DFT-r2SCAN run on Ba2Sr2PbGeS8 (Pm) (remark: doubtful: the cell and its end members may not have kept one structure) finished: E_mix (ref. BaSrGeS₄ and BaSrPbS₄, both P21/m) = 9.853 meV per atom